First-principles data

Ba2MgAg3Sn4 (P-4m2) was studied in r²SCAN, where its formation energy equals -0.45 eV per atom.
Within LDA, VBiO4 (#63) (remark: doubtful: it includes the strain energy of another functional's geometry) is found to have a formation energy of -2.17 eV per atom.
double perovskite MoMgBa2O6 was studied in PBEsol, where its formation energy equals -2.71 eV per atom.
Nb3V3RhGa (R3) was studied in r²SCAN, where its formation energy equals -0.26 eV per atom.
Within PET-MAD-S 1.6 (machine-learned potential), SnNbSe4 (#12) (remark: doubtful: it includes the strain energy of another functional's geometry) is found to have a formation energy of -0.64 eV per atom.
Within r²SCAN, PdTiSi2 (#47) is found to have a formation energy of -0.47 eV per atom.
Ba2GaSb2 (Cmc21) was studied in PBEsol, where its formation energy equals -0.78 eV per atom.
GaAg2BSe4 (#40) was studied in HSE06 (remark: doubtful: it includes the strain energy of another functional's geometry), where its formation energy equals -0.28 eV per atom.
Within PET-OMat-S (machine-learned potential), AuV (#221) is found to have a formation energy of 0.13 eV per atom.
Ga5FeNb (#123) was studied in SOGGA, where its formation energy equals -0.27 eV per atom.
Within r²SCAN, V2Ba3O7 (#139) (spin-polarized, FM) is found to have a formation energy of -3.01 eV per atom.
Within r²SCAN, ScCs2Br5 (#123) is found to have a formation energy of -2.17 eV per atom.
Within PBEsol, NbTi5C2 (#6) is found to have a formation energy of -0.43 eV per atom.
Within r²SCAN+D3(BJ), WMo2VSe8 (P3m1) is found to have a formation energy of -0.74 eV per atom.
Within AM05, FeAlGe (P42/mmc) (remark: doubtful: it includes the strain energy of another functional's geometry) is found to have a formation energy of -0.22 eV per atom.
Rb2TeO2F4 (I4/m) was studied in PBEsol, where its formation energy equals -2.12 eV per atom.
Cu6Pt5Ni3Co2 (#1) (P1 configuration, 47% heteroatomic pairs) was studied in PBEsol, where its formation energy equals 0.00 eV per atom.
InRh2Np2 (#127) was studied in rVV10, where its formation energy equals -0.46 eV per atom.
Within LDA, Mn5Ge (#189) (remark: doubtful: it includes the strain energy of another functional's geometry) is found to have a formation energy of -0.07 eV per atom.
Within MS-PBEl, V2CoS6 (#12) (remark: doubtful: it includes the strain energy of another functional's geometry) is found to have a formation energy of -0.59 eV per atom.
Pb4S2SeTe (#121) was studied in MS0, where its formation energy equals -0.26 eV per atom.
NiPd2TiGe2 (#115) was studied in SevenNet-l3i5 (machine-learned potential), where its formation energy equals -0.51 eV per atom.
Within PBEsol, NiPdCo6 (#25) is found to have a formation energy of 0.04 eV per atom.
Ir3Re (#194) was studied in r²SCAN, where its formation energy equals -0.14 eV per atom.